| Crystal | Space group | Case | Functional | Remark | Result |
|---|---|---|---|---|---|
| gallium zinc oxide (amorphous, 1 Ga per 2 Zn) | - | Zn atom (with a share of the trapped electrons; neighbours O at 1.98, 2.04 and 2.04 Å; nearest metal Zn at 2.49 Å; 1.51 Å from the defect) at an O vacancy (charge 0; the missing O was bonded to 4 Zn; nearest metals Zn at 1.5 Å, Zn at 1.5 Å, Zn at 1.8 Å, Ga at 2.9 Å and Zn at 3.0 Å) | r2SCAN ΔSCF | not checked against measurements; a learned potential made the glass | core-level Zn 2p binding-energy shift (relative to its element's mean in the defect-free film) -0.23 eV |
| C2 adsorbed on Ni-terminated δ-Ni2Si(100) (axes b < a < c) | - | - | rev-vdW-DF2 | this method missed its lab check | formation energy (against CH4(g) and H2(g)) 3.85 eV |
| C14 Cr₂Ta | - | r2SCAN-relaxed structure | r2SCAN with spin–orbit coupling | - | ballistic conductance per area (across the (0001) plane) 0.631 ×10¹⁵ S/m²; ballistic conductance per area (across the (10-10) plane) 0.493 ×10¹⁵ S/m²; ballistic conductance per area (across the (11-20) plane) 0.512 ×10¹⁵ S/m²; ballistic conductance per area (across the (10-11) plane) 0.525 ×10¹⁵ S/m² |
| amorphous TiO₂ with 4.1 OH/nm² | - | reaction MoCl5 → MoCl4* + Cl* at a full inhibitor layer of (dimethylamino)trimethylsilane (bound by SiMe3(NMe2) + H* → SiC3H9* + C2H7N; 3.4 per nm²), less one molecule per cell,, 1.46 nm² surface unit cell | r2SCAN+rVV10 | not checked against measurements; a product has no bond to the surface, and might desorb; one patch of a glass that a learned potential made | reaction energy (from the separated reactants to the adsorbed products) -1.21 eV |
| amorphous SiO2 with 4.1 OH per nm² | - | RuO4 adsorbed on a full inhibitor layer of 2,2,6,6-tetramethyl-3,5-heptanedione (enol) (bound by Hthd + OH* → C11H19O2* + H2O; 1.4 per nm²), less one molecule per cell,, 1.45 nm² cell, gas at 10 Pa | transition-state theory on rev-vdW-DF2//r2SCAN+rVV10 | not checked against measurements; one patch of a glass that a learned potential made; the slab has a lower form; with estimated vibrations | log10 of the equilibrium fractional coverage by the intact molecule, ignoring reactions (250 °C) -8.5 |
| dissociative attachment process e + BH₂ → H + BH⁻ in the gas phase | - | - | CCSD(T)//ωB97X-D3(BJ) | not checked against measurements | thermochemical threshold energy at 0 K 3.29 eV |
| Si0.5Ge0.5(100)-(2×1), with one H on each dimer atom | - | etch step (*Ge)(*Si)SiH2 + H(g) → (*Ge)SiH3 + *Si• (H• breaking the Si-Si back bond; once the site has reacted with 1 H2), at a site with one Si that starts bonded to H at 1.49, H at 1.49, Si at 2.35 and Ge at 2.39 Å, whose 2.35 Å bond breaks, 1.22 nm² cell | r2SCAN+rVV10 | one random arrangement of the alloy | change in the cell's outward dipole (with the products adsorbed, from the surface before the step) -0.02 e Å |
| gaseous InMe2(CF3) | - | name: dimethyl(trifluoromethyl)indium | ωB97X-D3(BJ) | - | zero-point energy 2.295 eV |
| In-Ga-Zn oxide (amorphous, 10:1:1 metal atomic ratio) | - | O atom (bonded to 4 In; 2.39 Å from the defect) at an O vacancy (charge +2; the missing O was bonded to 4 In; nearest metals In at 2.1 Å, In at 2.4 Å, In at 2.6 Å, In at 2.6 Å and Zn at 3.4 Å) | DFT (r2SCAN) | not checked against measurements; a learned potential made the glass; without the cell's charged background, about 0.2 eV higher per unit of positive charge; with the core hole its sign may differ | initial-state O 1s binding-energy shift (relative to its element's mean in the defect-free film) 0.59 eV; initial-state O 1s binding-energy shift (relative to the same atom without the defect) 0.42 eV |
| CH₂ on clean Mo(110) | - | adsorbed as the whole molecule, 0.89 per square nanometre | r2SCAN+rVV10 | this method missed its lab check | adsorption energy (negative if bound) -4.81 eV |
| Hf–O bond-breaking reaction between HF₂⁻ and HfF₃-OSi(OH)₃ (hafnium silicate in the cluster approximation) under aqueous conditions | - | 3 addl. explicit H2O, 1 M etchant, alt. path (not lowest found), ligand association at the metal first | LC-ωPBE-D3(BJ)/SMD//B3LYP-D4 | this method missed its lab check; the metal has fewer neighbors than in many solids, so may react far more easily than its film; the metal may hold too few waters; ωB97M-V's barriers on metals are below measured ones; forms with a further bridge, which can be much lower, were left out | Gibbs energy barrier at 25 °C (largest rise from the reactants or any minimum reached first) 44.9 kJ/mol |
| bimolecular gas-phase exchange AlCl₃ + AlH(CH₃)₂ → AlHCl₂ + Al(CH₃)₂Cl | - | - | PW6B95-D3(BJ)//ωB97X-D3(BJ) | not checked against measurements | reaction enthalpy at 298 K -27.9 kJ/mol |
| interface between Si₄O₅N₂ and Si(001) | - | Si dangling bond (backed by three Si, a centre of the Pb family) near the interface, 0.9 Å into the Si from interface 1, total charge 0, reaction: Si-H + HF → Si-F + H2 | HSE06 + transition-state theory with a kT/h prefactor | one path at one site in one model; the reactants have a lower arrangement; not checked against measurements | log10 of the zero-point-corrected forward rate per second (at 125 °C) -3.5; log10 of the zero-point-corrected forward rate per second (at 400 °C) 3.4 |
| product complex of the gas-phase ligand exchange Ru(Me-amd)2(CO)2 + AlH3 → RuH(Me-amd)(CO)2 + AlH2(Me-amd) | - | singlet; Me-amd: N,N'-dimethylacetamidinate | r2SCAN-D4//ωB97X-D3(BJ) | not checked against measurements | enthalpy at 298 K relative to the separated reactants -250.2 kJ/mol |
| gas-phase dissociation Zr(vinyl)(OMe)3⁺ → Zr(vinyl)(OMe)2 + OCH3⁺ (rearranged) | - | - | ωB97M-V//ωB97X-D3(BJ) | not checked against measurements | dissociation energy at 0 K 4.05 eV |
| gas-phase reaction TaF(OH)4 → Ta(OH)4 + F | - | - | a collision-limit estimate on ωB97M-V//PBE0-D3(BJ) | not checked against measurements | log10 of an upper bound on the high-pressure rate constant in s⁻¹ (200 °C) -47.5; log10 of an upper bound on the high-pressure rate constant in s⁻¹ (300 °C) -36.0; log10 of an upper bound on the high-pressure rate constant in s⁻¹ (400 °C) -28.0 |
| Ru | P63/mmc | free-standing 0.7 nm thick (10-10) film, 6 atomic layers, both faces Ru-terminated and cut 0.78 Å above the next layer, with 8.7 Cl atoms/nm² adsorbed in an ordered layer on the top face, 300 K, current along [1-210] | DFT (r2SCAN) | not checked against measurements; magnetic here, unlike the bulk, perhaps spuriously; functionals differ widely on its moments; the adsorbed atoms are so close that they probably repel and overlap | ballistic conductance per width 12.3 G₀/nm; ballistic conductance per cross-sectional area 1.35 ×10¹⁵ S/m²; ratio to the bulk's ballistic conductance per area 0.928; ratio to the bulk's conductivity (at the same constant relaxation time) 0.616; share of the ballistic conductance in the majority spin channel 47 %; ratio to the clean film's ballistic conductance (along the same crystal direction) 0.833 |
| rearranged form of bare β-Si3N4(0001), after replacing 2 N by 3 O at 2.0 places per nm² | - | reaction 2 N(surface) + 3/2 O2(g) → 3 O(surface) + N2(g), surface unit cell of 1.50 nm² | rev-vdW-DF2//r2SCAN+rVV10 | not checked against measurements; a rebuilt layer, which a real surface needn't reach; its edge-sharing tetrahedra may be unusually reactive | mean reaction energy (from zero up to this coverage) -10.83 eV |
| clean (100)-oriented TiN surface | - | MoO2Cl2 adsorbed on a full inhibitor layer of ethanethiol (bound by EtSH → C2H5S* + ½ H2; 5.0 per nm²), 1.78 nm² surface unit cell | r2SCAN+rVV10 | - | shortest distance from the molecule's Mo to an inhibitor's H 3.21 Å; height of the precursor's Mo above the undisturbed layer's top heavy atom 2.8 Å; net Bader charge of the adsorbed molecule -0.17 e |
| gas-phase ion-pair formation e⁻ + SrCp2 → SrCp⁺ + Cp⁻ + e⁻ | - | - | B2GP-PLYP-D3(BJ)//ωB97X-D3(BJ) | not checked against measurements | thermochemical threshold energy at 0 K 6.98 eV |
| Ge–Si oxidation by H₂O₂(aq) in SiGe modeled as the GeF₃-SiH₃ cluster | - | 1 M etchant, +3 explicit H2O, multi-step oxidation | ωB97M-V/SMD//B3LYP-D4 | this method missed its lab check; no saddle was found, so a constrained structure stands in for it | electronic energy of the first transition state relative to the separated reactants (Si-O forms, Ge-Si breaks and 2 H transfers) -18.3 kJ/mol |
| bare W(110) slab | - | F atom (bonded to 3 W of the surface) of reacted MoF6 (split into F4Mo (on W) and 2 × F (on W)), adsorption density 0.88 nm⁻² | PBEsol ΔSCF on r2SCAN+rVV10 geometries | its lab check passed, but had no case like this; other products may be lower | core-level F 1s binding energy (from the Fermi level, calibrated to one measured line) 684.93 eV |
| diffusion of the Sc vacancy along the Σ5 (210)[001] symmetric tilt grain boundary in L12 Al3Sc | - | - | DFT (r2SCAN) | not checked against measurements | segregation energy from the same defect in bulk Al3Sc (negative if bound) -0.32 eV |
| loss of one H atom from adsorbed CH₃CH₂CH₂CH₂ to the surface, forming CH₃CH₂CH₂CH* and H*, on Al-terminated Al₃Ti(110) | - | - | rev-vdW-DF2 | not checked against measurements | reaction energy (each species adsorbed separately) 0.23 eV |
| the gas-phase dissociative ionization e⁻ + GeH2Br2 → GeHBr2 + H⁺ + 2 e⁻ | - | - | ωB97M-V//ωB97X-D3(BJ) | not checked against measurements | thermochemical threshold energy at 0 K 16.75 eV |
| a-SiOC (9 at.% C, H-free, Si₄₂C₁₀O₆₄ supercell) | - | reaction Si-O + HCl → Si-Cl + H-O of one molecule with one Si-O bond, a single 1.65 Å bond, picked for its low TS energy, between the attacked Si (bound to 3 O, 1 C) and the leaving O (bound to 2 Si, bond angle 92°) | PBE0-D3(BJ) on r2SCAN+rVV10 geometries | the same calculation in r2SCAN+rVV10 missed its lab check on reaction energies; the glass is a bond-switching model | reaction energy (from the free gas and the empty glass, negative if favourable) -0.39 eV |
| a free-standing (010) film of 2 cation layers cut from polar orthorhombic (Pca21) Hf0.5Zr0.5O2 | - | polar axis c, Hf and Zr in alternate planes, with 2 × (O replaced by 2 F) on each face per 27 Å² cell | LDA on r2SCAN+rVV10 geometries | not checked against measurements; it may have no barrier to the lower form; rough, as the bare film leaves this phase; only metastable | energy change from the bare film (per O replaced by 2 F, taking up HF and giving off H2O, negative if favorable) -2.286 eV |
| In-Ga-Zn oxide (amorphous, 2:1:1 metal atomic ratio) | - | Zn atom (bonded to 5 O at 1.93 to 2.21 Å), pristine structure from quench run 5 | DFT (r2SCAN) | such values missed their lab check; a learned potential made the glass | quadrupole coupling C_Q of ⁶⁷Zn -25.9 MHz; field-gradient asymmetry η 0.68 |
| the gas-phase dissociation CoCl2(NMe3)⁺ (in loosely held pieces) → CoCl2 + NMe3⁺ | - | - | ωB97M-V//ωB97X-D3(BJ) | not checked against measurements; a ground state's spin is unsure | dissociation energy at 0 K 0.20 eV |
| the gas-phase dissociative ionization e⁻ + CClBrI2 → CBrI2 + Cl⁺ + 2 e⁻ | - | - | B2GP-PLYP-D3(BJ)//ωB97X-D3(BJ) | this method's mean absolute error is over its lab check's limit | thermochemical threshold energy at 0 K 15.68 eV |
| ReAl12 | Im-3 | r2SCAN structure | r2SCAN with spin–orbit coupling + Boltzmann transport with a constant relaxation time | the same calculation in r2SCAN missed its lab check on Hall coefficients for a constant mean free path | ordinary weak-field Hall coefficient at 295 K (negative if electron-like) 8.53 ×10⁻¹⁰ m³/C |
| reaction RhHF₅* + H* → RhF₅* + H₂* on the Rh(111) surface | - | - | harmonic transition-state theory on RPBE//rev-vdW-DF2 | only an estimate, as no saddle converged | log10 of the forward rate constant in s⁻¹ (200 °C, per site at unit coverages) 7.0; log10 of the forward rate constant in s⁻¹ (300 °C, per site at unit coverages) 8.1; log10 of the forward rate constant in s⁻¹ (400 °C, per site at unit coverages) 8.9; log10 of the backward rate constant in s⁻¹ (300 °C, per site at unit coverages) 3.9 |